Calculations on a freestanding 0.5 nm (100) film of Nb (space group Im-3m) (3-layer slab) with RPBE on rescaled r2SCAN geometries (remark: not checked against measurements) yield an E − E_bulk per atom at 0 K of 0.950 eV per atom and a (E − E_bulk)/A at 0 K (A the nominal surface area) of 2.05 J/m^2.
With HSE06 on r2SCAN geometries (VASP), we obtain for Fe on In's site at the intrinsic stacking fault on (111) in InP (space group F-43m) (charge 0) (remark: not checked against measurements) an E_seg at the site nearest the fault plane, negative for binding of -0.006 eV and a minimum segregation energy among sites near the fault, negative if attractive of -0.008 eV.
Calculations on anatase TiO2 with 1 Ga for Ti and 1 Cl for O in 8 formula units (lowest arrangement found, stress-free, space group P1, the ideal anatase cell's axes a ≤ b) with r2SCAN+rVV10 (remark: not checked against measurements; includes local shifts around the defects) yield an average polar shift of Ti in the a direction of 0.016 angstrom, an average b-axis polar displacement of titanium atoms of 0.163 angstrom, a polar displacement parallel to c averaged over titanium sites of 0.023 angstrom and a P_ionic from formal oxidation states of 16.8 μC cm⁻².
Calculations on a shorted capacitor of tetragonal (P4mm) KNbO3 (001) between Al(001) electrodes (16 cation planes thick, ending in NbO2 below and KO above, fcc Al strained to fit the film, abrupt single-domain model, polarized toward the top interface) with spin-polarized r2SCAN+rVV10 on geometries relaxed without spin (remark: the same calculation in HSE06 missed its lab check; an electrode reconstructed; sensitive to the k-mesh; carriers spilled into the film in r2SCAN+rVV10, so barriers and fields reflect a pinned band edge, not the interface) yield a Schottky barrier for electrons ΦBn (P away from the contact) of -0.42 eV, an electron SBH at the interface on the head side of the polarization vector of -0.34 eV, a p-type SBH (polarization away from the interface) of 2.39 eV and a φBp at the interface where P points from the film into the electrode of 2.31 eV.
With PBE0-D3(BJ)/SMD//B3LYP-D4, we obtain for the reaction of the HF2⁻ anion with Ge(SiH3)(OH)2–SiH3 (model compound for SiGe) that cleaves the Ge–Si linkage in water (3 additional explicit H₂O, etchant at 1 mol L⁻¹, associative reaction path) (remark: this method missed its lab check) a ΔG of the reactant complex vs. separated reactants (25 °C) of 16.0 kJ mol⁻¹, a free energy of the Ge–F bond-forming transition state TS1 relative to the isolated reactants at 25 °C of 53.1 kJ mol⁻¹, a ΔG of the first intermediate (adduct) vs. separated reactants at 25 °C of 32.6 kJ mol⁻¹, a ΔG‡(TS2) with respect to the separated reactants for Ge–Si bond scission at 25 °C of 130.4 kJ mol⁻¹, a G(INT2) − G(separated reactants) at 25 °C (bond broken, new group on the center) of 121.7 kJ mol⁻¹ and a Gibbs free energy of TS3 (H transfer) relative to the separated reactants at 25 °C of 124.1 kJ mol⁻¹.
With r2SCAN, we obtain for an O atom (neighbours Ga at 1.80 Å (which has 4 O), Zn at 1.94 Å (4 O), Zn at 1.99 Å (5 O); 3.3 Å from the defect) at an O vacancy (charge 0; the missing O was bonded to 2 In, 1 Ga and 1 Zn; nearest metals Ga at 1.5 Å, Zn at 1.8 Å, In at 2.0 Å, In at 2.5 Å and Zn at 3.3 Å) in amorphous InGaZnO4 (cooled at 3 K/ps) (remark: such values missed their lab check; a learned potential made the glass) a C_Q(¹⁷O) of -4.91 MHz and a η (EFG) of 0.44.
With r2SCAN+rVV10, we obtain for a Cl atom (bonded to Zr; one of 4 alike) of intact adsorbed ZrCl4 on amorphous Si3N4 bearing 4.3 NH2 groups and 4.3 NH groups per square nanometer (surface coverage 0.86 nm⁻²) (remark: one small patch, and a learned potential made the glass; the surface is metastable, as it has a lower form) a chlorine–zirconium bond length of 2.47 angstrom and a perpendicular height above the outermost heavy atom of the adsorbate-free substrate of 0.7 angstrom.
Calculations on AlH(CH3)2 adsorbed on the (100) facet of RuAl with Al as the terminating layer with rev-vdW-DF2 yield a shortest aluminum-aluminum bond from adsorbate to surface of 2.59 angstrom, a shortest Al–Ru bond length between adsorbate and surface of 2.64 angstrom, a shortest C–Al bond length between adsorbate and surface of 2.32 angstrom, a shortest H–Al bond length between adsorbate and surface of 1.75 angstrom, a largest Al-C bond length inside the adsorbate of 2.10 angstrom and a d(Al–H) in the adsorbate of 1.76 angstrom.